First-principles data

polar orthorhombic (Pca21) Hf0.5Zr0.5O2 with uncompensated vacancies on 1.56% of the O sites, stress-free, one quasi-random Hf16Zr16O63 cell, single domain, axis 1 the long one and 3 along the polarization as counted from fluorite | DFT (PBEsol) (remark: not checked against measurements) | elastic constant C11: 377 GPa | elastic constant C22: 379 GPa | elastic constant C33: 358 GPa | elastic constant C23: 124 GPa | elastic constant C13: 115 GPa | elastic constant C12: 151 GPa
tin-doped ZrO2 in the polar Pca2_1 phase, Sn on 18.8% of cation sites, fully relaxed, one Zr26Sn6O64 special quasirandom structure (SQS), single-domain, x_1 along the long axis and x_3 along P, with P referenced to fluorite | DFT (LDA) (remark: not checked against measurements) | elastic constant C11: 301 GPa | elastic constant C22: 372 GPa | elastic constant C33: 348 GPa | elastic constant C23: 115 GPa | elastic constant C13: 72 GPa | elastic constant C12: 122 GPa
wurtzite GaN with Mg on 6.25% of the cation sites and compensating vacancies on 2.08% of the N sites, stress-free, one quasi-random Ga45Mg3N47 cell, single domain | DFT (PBEsol) (remark: not checked against measurements) | elastic constant C11: 309 GPa | elastic constant C12: 119 GPa | elastic constant C13: 89 GPa | elastic constant C33: 345 GPa | elastic constant C44: 82 GPa
wurtzite AlN with 25% Zn and 25% Si on the cation sublattice, single-domain, fully relaxed Al24Zn12Si12N48 supercell, one special quasi-random structure | DFT (LDA) (remark: not checked against measurements) | elastic constant C11: 372 GPa | elastic constant C12: 141 GPa | elastic constant C13: 113 GPa | elastic constant C33: 395 GPa | elastic constant C44: 102 GPa
orthorhombic Pca2_1 HfO2 with La and Sc on 6.25% and 6.25% of the cation sites and compensating V_O on 3.12% of the O sites, fully relaxed, one Hf28La2Sc2O62 special quasirandom structure (SQS), single-domain, x_1 along the long axis and x_3 along P, with P referenced to fluorite | DFT (LDA) (remark: not checked against measurements) | elastic constant C11: 376 GPa | elastic constant C22: 362 GPa | elastic constant C33: 368 GPa | elastic constant C23: 123 GPa | elastic constant C13: 124 GPa | elastic constant C12: 150 GPa
wurtzite AlN with In on 33.3% of the cation sites, (0001) film at -2% biaxial strain, one quasi-random Al32In16N48 cell, single domain | DFT (LDA) (remark: not checked against measurements) | elastic constant C11: 349 GPa | elastic constant C12: 156 GPa | elastic constant C13: 114 GPa | elastic constant C33: 379 GPa | elastic constant C44: 79 GPa
polar orthorhombic (Pca21) Hf0.5Zr0.5O2 with Ge on 6.25% of the cation sites, (111) film at -2% biaxial strain, one quasi-random Hf15Zr15Ge2O64 cell, single domain, axis 1 the long one and 3 along the polarization as counted from fluorite | DFT (r2SCAN) (remark: not checked against measurements) | elastic constant C11: 335 GPa | elastic constant C22: 396 GPa | elastic constant C33: 398 GPa | elastic constant C23: 138 GPa | elastic constant C13: 105 GPa | elastic constant C12: 136 GPa
indium-doped ZrO2 in the polar Pca2_1 phase, In on 6.25% of cation sites with compensating V_O on 1.56% of O sites, biaxially strained (0%) (001) film, one Zr30In2O63 special quasi-random supercell, monodomain state, direction 1 the long axis and direction 3 the polar axis, with P measured from fluorite | DFT (r2SCAN) (remark: not checked against measurements) | elastic constant C11: 340 GPa | elastic constant C22: 377 GPa | elastic constant C33: 380 GPa | elastic constant C23: 128 GPa | elastic constant C13: 105 GPa | elastic constant C12: 135 GPa
O-doped wurtzite AlN with O on 6.25% of anion sites and charge-compensating vacancies on 2.08% of cation sites, (0001) film at +3% biaxial strain, Al47N45O3 cell, single domain | DFT (PBEsol) (remark: not checked against measurements) | elastic constant C11: 314 GPa | elastic constant C12: 93 GPa | elastic constant C13: 104 GPa | elastic constant C33: 247 GPa | elastic constant C44: 117 GPa
wurtzite AlN with Zn on 8.33% of the cation sites and Hf on 8.33% of the cation sites, (0001) film at 0% biaxial strain, one quasi-random Al40Zn4Hf4N48 cell, single domain | r²SCAN+rVV10 (remark: not checked against measurements) | elastic constant C11: 363 GPa | elastic constant C12: 144 GPa | elastic constant C13: 117 GPa | elastic constant C33: 323 GPa | elastic constant C44: 107 GPa
wurtzite AlN with 4.17% Ti on the cation sublattice and 4.17% C on the anion sublattice, single-domain, fully relaxed Al46Ti2C2N46 supercell, one special quasi-random structure | r²SCAN+rVV10 (remark: not checked against measurements) | elastic constant C11: 397 GPa | elastic constant C12: 143 GPa | elastic constant C13: 110 GPa | elastic constant C33: 363 GPa | elastic constant C44: 120 GPa
barium-doped Hf0.5Zr0.5O2 in the polar Pca2_1 phase, Ba on 3.12% of cation sites with compensating V_O on 1.56% of O sites, biaxially strained (-3%) (001) film, one Zr16Hf15BaO63 special quasi-random supercell, monodomain state, direction 1 the long axis and direction 3 the polar axis, with P measured from fluorite | DFT (LDA) (remark: not checked against measurements) | elastic constant C11: 463 GPa | elastic constant C22: 364 GPa | elastic constant C33: 404 GPa | elastic constant C23: 149 GPa | elastic constant C13: 155 GPa | elastic constant C12: 216 GPa
orthorhombic Pca2_1 ZrO2 with Al and Sc on 6.25% and 6.25% of the cation sites and compensating V_O on 3.12% of the O sites, fully relaxed, one Zr28Al2Sc2O62 special quasirandom structure (SQS), single-domain, x_1 along the long axis and x_3 along P, with P referenced to fluorite | hybrid DFT (HSE06) (remark: not checked against measurements; the polar phase is strongly distorted; a more distorted form of the stress-free polar phase is lower) | elastic constant C11: 266 GPa | elastic constant C22: 374 GPa | elastic constant C33: 374 GPa | elastic constant C23: 123 GPa | elastic constant C13: 81 GPa | elastic constant C12: 109 GPa
polar orthorhombic ZrO2 (space group Pca2₁), (011) layer strained biaxially by -1%, no domain walls, long axis as 1 and polarization direction as 3, fluorite taken as the nonpolar reference | DFT (r2SCAN) (remark: not checked against measurements) | elastic constant C11: 395 GPa | elastic constant C22: 404 GPa | elastic constant C33: 389 GPa | elastic constant C23: 134 GPa | elastic constant C13: 119 GPa | elastic constant C12: 157 GPa
wurtzite AlN with 25% Mg and 25% Ge on the cation sublattice, single-domain, fully relaxed Al24Mg12Ge12N48 supercell, one special quasi-random structure | DFT (r2SCAN) (remark: not checked against measurements) | elastic constant C11: 334 GPa | elastic constant C12: 120 GPa | elastic constant C13: 95 GPa | elastic constant C33: 326 GPa | elastic constant C44: 100 GPa
HfO2:(Si,Ti) in the polar Pca2₁ phase, on 3.12% and 3.12% of cation sites respectively, fully relaxed, one Hf30SiTiO64 special quasirandom structure (SQS), single-domain, x_1 along the long axis and x_3 along P, with P referenced to fluorite | DFT (r2SCAN) (remark: not checked against measurements) | elastic constant C11: 287 GPa | elastic constant C22: 388 GPa | elastic constant C33: 390 GPa | elastic constant C23: 126 GPa | elastic constant C13: 75 GPa | elastic constant C12: 107 GPa